Simulation summary

Calculations on a C substitutional on N ($\mathrm{C_{N}}$) (site 1 of 7) in Zr$_3$Ti$_3$NbN$_7$ [Cm] (site fraction 1/21) with HSE06 yield a substitution energy of 1.3 eV.

Calculations on a Ga substitutional on Zn ($\mathrm{Ga_{Zn}}$) in Sc$_4$Zn [I4/mmm] (site fraction 1/5) with HSE06 yield a substitution energy of -0.7 eV.

With HSE06, we obtain for a Cl substitutional on Te ($\mathrm{Cl_{Te}}$) in Rb$_5$NaO$_2$Te [P4/mmm] (site fraction 1/4) a substitution energy of -0.5 eV.

Calculations on a Hg substitutional on Al ($\mathrm{Hg_{Al}}$) in TiAl$_2$ [I4/mmm] (site fraction 1/18) with r2SCAN yield a substitution energy of 0.8 eV.